* Ir3Ni (Pmmm), (110) surface, 8.7 Å film: r²SCAN work function 5.44 eV
* RaGa₂SiSe₆ (P1), neutral vacant Se site (site 3 of 6), supercell size: 30 atoms, reference: pure elements: HSE06 defect formation energy 2.04 eV
* In2AlAsSb2 (Pm), neutral In vacancy (site 2 of 4), 24-atom cell: vdW-DF2 calculated gap between filled and empty levels 0.000 eV
* (111) L12 Cu₃Zn surface, t_film = 8.4 Å: r²SCAN work function 4.83 eV
* ordered Ga₀.₂₅Al₀.₇₅P (Pmm2), neutral antisite Al on the Ga sublattice, -0.75% equibiaxial strain in (100) ∥ cubic {110}, supercell size: 32 atoms: PBEsol0 calculated widest gap near the Fermi level 2.746 eV, calculated gap between filled and empty levels 2.746 eV
* (100) orthorhombic RuB₂ surface, t_film = 10.0 Å: PBEsol surface energy 2.93 J/m2
* (010) ordered InAs₀.₂Sb₀.₈ surface (Cm), t_film = 9.1 Å: PBEsol electron affinity 3.85 eV
* TiNi₅Si (P4/mmm), Co-on-Ni substitution (12-fold site), on 1 of 20 sublattice sites: r²SCAN lattice constant a 3.606 Å, lattice constant c 6.286 Å, mean distance from the doped site to its 12 nearest neighbours 2.529 Å, change in volume per atom -0.242 %
* Nb₂RhCo₂ (P4/mbm): r²SCAN energy of formation -0.20 eV/atom
* HfTi₂VN₄ (P4mm), neutral antisite vanadium on the Hf sublattice, supercell size: 32 atoms, reference: pure elements: r²SCAN (remark: doubtful: the cells may be in different spin or electronic states, so their differences needn't come from the stated change) defect formation energy 0.09 eV
* ordered Al₀.₅Ga₀.₅Te₀.₂₅Se₀.₂₅S₀.₅ (Cm): r²SCAN+rVV10 (remark: doubtful: it includes the strain energy of another functional's geometry) energy of formation -0.73 eV/atom
* (101) YScSn surface (P4/nmm), t_film = 7.7 Å: r²SCAN density of states within about 0.2 eV of the Fermi level 1.440 states/eV per atom